Al2Mg2Ca3Li2N6 [No. 14] was studied in r2SCAN+rVV10, where its net moment equals 0.00 μB per atom.
Sc2SbSe [No. 62] was studied in r2SCAN, where its energy of formation equals -1.49 eV per atom.
Within HSE06, AlAuS2 [No. 33] is found to have a net moment of 0.00 μB per atom.
Within r2SCAN+rVV10, Ni3Th(0001) [No. 166] (non-spin-polarized) is found to have a work function of 3.31 eV.
Within r2SCAN, CoGa3(BO3)4 [R32] is found to have a density of 4.99 g/cm³, an energy above competing phases of 15 meV/atom and a cohesive energy of 5.83 eV/atom.
RhRuLaH2 [No. 15] was studied in r2SCAN, where its density equals 8.89 g/cm³, its energy above competing phases equals 179 meV/atom, its cohesive energy equals 4.44 eV/atom and its states at Fermi level equals 0.37 per eV per atom.
Within r2SCAN, Re4MoTa2Hf [No. 139] is found to have a volume of 16.2 Å³ per atom.
Within r2SCAN, HfZn7PO4N5 [No. 9] is found to have a net moment of 0.00 μB per atom.
Nb15ScBa5O23F2 [No. 107] was studied in r2SCAN, where its mean surface energy of the equilibrium shape equals 0.68 J/m², its share of the equilibrium shape on its main form of face equals 65 %, its flatness of the equilibrium shape equals 3.78, its elongation of the equilibrium shape equals 1, its sphericity of the equilibrium shape equals 0.66 and its formation energy of a 5 nm particle equals -2.644 eV per atom.
Within r2SCAN, VTi3Ba2As4O2 [No. 65] is found to have a net moment of 0.00 μB per atom.
NiTbGe [No. 109] was studied in r2SCAN, where its energy of formation equals -0.81 eV per atom.
Al2Ta3C(110) [No. 213] was studied in r2SCAN, where its surface energy equals 2.51 J/m².
Mn2O3 [R-3] was studied in r2SCAN, where its bulk modulus equals 184 GPa. In the lab, Mn2O3 (phase not stated) shows a bulk modulus of 169.1 GPa.
beta-mercuric chromate was studied in r2SCAN, where its bulk modulus equals 49 GPa.
Ni3Se8 [No. 148] was studied in r2SCAN, where its density equals 6.30 g/cm³, its energy above competing phases equals 31 meV/atom, its cohesive energy equals 3.34 eV/atom and its states at Fermi level equals 0.38 per eV per atom.
Within HSE06, Ca4Sr4Ba4H5F19 [No. 156] is found to have a volume of 16.7 Å³ per atom.
WNaS3(11-1) [No. 2] was studied in r2SCAN+rVV10, where its surface energy equals 0.30 J/m².
Within the RPA on formation and cohesion (on r2SCAN's orbitals), Pd2NiSi3 [No. 62] is found to have a formation energy by the RPA of -0.45 eV per atom and a cohesive energy by the RPA of 4.58 eV per atom.
Within r2SCAN, ScPt6Bi2 [I4mm] is found to have an energy of formation of -0.57 eV per atom.
Ba4Hf3O12 [No. 15] was studied in r2SCAN+rVV10, where its volume equals 14.9 Å³ per atom.
A (21-32) slab of sodium peroxide (Na2O2) [No. 189] was studied in r2SCAN+rVV10 (remark: may be polar), where its surface energy equals 0.89 J/m².
Within r2SCAN+U, BiCoGeO5 [Pbam] (remark: the crystal is unstable) is found to have an energy to give off O2 of -0.54 eV per molecule.
Na7CaSi8O7N9 [P1] was studied in derived from HSE06, and from the study of self-trapping (r2SCAN+rVV10, with the carrier's self-interaction removed), with any spin-orbit correction, where its calculated band gap, with any spin-orbit shift, less the depth of the self-trapped hole's level equals 2.64 eV.
Within r2SCAN, a neutral N vacancy in GeSi6N4 [No. 4] (at the N-rich extreme) is found to have a defect formation energy of 4.86 eV.